DFT results

We ran r2SCAN+U on LiMnCrF6 (space group P-31c, #163) and found that its calculated band gap E_g is 3.6 eV. We ran HSE06 on SrHfS2 (space group P6_3/mmc, #194) and found that its calculated band gap E_g is 0.0 eV. We ran r²SCAN on Ca2Ge2F (space group C2/m) and found that its calculated band gap E_g is 0.0 eV. We ran r2SCAN+rVV10 on Ni(NH3)2I2 (space group Cm) and found that its calculated band gap E_g is 1.4 eV. When BaGeCl6 (space group P6_3/m, #176) is calculated with HSE06, the calculated band gap E_g is 3.4 eV. We ran HSE06 on RbNaPb2Se3 (space group P1, #1) and found that its calculated band gap E_g is 1.8 eV. We ran r²SCAN on Be11C4N2 (space group P6_3mc, #186) and found that its calculated band gap E_g is 1.1 eV. We ran HSE06 on BaHf(BO3)2 (space group R-3, #148) and found that its calculated band gap E_g is 6.6 eV. We ran HSE06 on MgAl2GeO6 (space group R3, #146) and found that its calculated band gap E_g is 6.4 eV. When K2GeCl6 (space group I4/m, #87) is calculated with HSEsol, the calculated band gap E_g is 3.4 eV. We ran HSE06 on LiGeBr3 (space group R3c, #161) and found that its calculated band gap E_g is 3.5 eV. When Ni2In-type barium difluoride is calculated with DD-r2SCANH with spin-orbit coupling, the calculated band gap E_g is 10.6 eV. Experiment gives BaF2 (Fm-3m) a band gap of 10.59 eV. We ran HSE06+D3 on Na2ZrCl6 (space group P-31m) and found that its calculated band gap E_g is 4.9 eV. When Au3In10 (space group Pm-3m) is calculated with r²SCAN, the calculated band gap E_g is 0.0 eV. We ran r²SCAN on Y3Pt5Al6 (space group P-3m1) and found that its calculated band gap E_g is 0.0 eV. When Mg3Al3N5 (space group R3m, #160) is calculated with HSE06, the calculated band gap E_g is 3.4 eV.